When CaAc2O3Te [C2/m] is calculated with r²SCAN, the formation enthalpy is -3.18 eV per atom.

We ran r2SCAN+rVV10 on rhombohedral LiGeBr₃ [R3̄, rhombohedral] and found that its formation enthalpy is -1.00 eV per atom.

We ran rev-vdW-DF2 on α-GeTe and found that its formation enthalpy is -0.10 eV per atom. In experiments on it, the formation enthalpy is -7.8 kcal/mol, or -0.169 eV/atom (298 K).

When triclinic SbI₃Cl₈ [P1̄, triclinic] is calculated with r2SCAN+rVV10, the formation enthalpy is -0.60 eV per atom.

When tetragonal LiAlH₄ [I4₁/a, tetragonal] is calculated with r²SCAN, the formation enthalpy is -0.19 eV per atom. As measured, LiAlH4 (P21/c) has a formation enthalpy of -116.3 kJ/mol (298.15 K).

We ran GGA-PBEsol on tetragonal BaPt₂Al₂ [I4/mmm, tetragonal] and found that its formation enthalpy is -0.89 eV per atom.

When triclinic Lu(IO₃)(OH)₂ [P1, triclinic] is calculated with r2SCAN+rVV10, the formation enthalpy is -1.55 eV per atom.

We ran optB86b-vdW on monoclinic Hg₃In₂Se₆ [Cm, monoclinic] and found that its formation enthalpy is -0.31 eV per atom.

When orthorhombic BaPdAs₂ [Pmma, orthorhombic] is calculated with r2SCAN+rVV10, the formation enthalpy is -0.87 eV per atom.

When rhombohedral Ho₆WO₁₂ [R3̄, rhombohedral] is calculated with r²SCAN, the formation enthalpy is -3.69 eV per atom.

When monoclinic RuRhAs₂ [P2₁/m, monoclinic] is calculated with r²SCAN, the formation enthalpy is -0.45 eV per atom.

We ran r²SCAN on tetragonal Ti₃SnH₂ [P4₂/mmc, tetragonal] and found that its formation enthalpy is -0.48 eV per atom.